With optB88-vdW, we obtain for V3Co in Pm-3n a density of states within about 0.4 eV of the Fermi level of 1.093 states/eV per atom.